DFT results

According to RPBE, Pd6Si2Ge (space group No. 174) (remark: doubtful: it includes the strain energy of another functional's geometry) has an energy of mixing ΔE_mix (reference states: Pd2Ge and Pd2Si, both in space group P-62m) of -16.60 meV atom⁻¹.
According to PBEsol, a (11-20) slab of K4ZnAs2 (space group No. 166) (11.4 Å thick layer) has a surface formation energy of 0.30 J m⁻².
According to PBE, a (001)-oriented film of SiO2 (≈8 Å thick, Si → Sn substitution at the outermost Si sites) has a nearest-neighbor distance averaged over all atoms of 1.808 Å, a thickness between the outermost atoms of 7.304 Å and a separation between a replacement atom and the closest atom in the rest of the thin film of 1.929 Å.
At the rSCAN level, a neutral missing germanium atom in GeSi3 (space group No. 156) (36 atoms/cell) (remark: doubtful) shows a net magnetic moment of the simulation cell (spin only) of 0.500 μ_B and a maximum site-projected spin moment of 0.162 μ_B.
According to PBE, Ga2Al2Sb3As (space group No. 160) has a V/N of 28.5 Å³/atom.
According to PBE, a (010) slab of HfPtSi2 (space group No. 26) (13.6 Å thick layer) has a nearest-neighbor distance averaged over all atoms of 2.548 Å, a film thickness t from the outermost nuclear positions of 12.69 Å and a minimum interatomic distance of 2.464 Å.
At the PBEsol level, a neutral missing iron atom in SbFeO3 (space group No. 160) (30 atoms/cell) (remark: doubtful: the moment doesn't fit the electron count, so bands are partly filled on this k-mesh) shows a net magnetic moment of the simulation cell (spin only) of 1.434 μ_B and a maximum site-projected spin moment of 3.635 μ_B.
According to MACE-MPA-0 (machine-learned potential), Nb2V2CN3 (space group No. 44) has an enthalpy of formation of -0.73 eV/atom.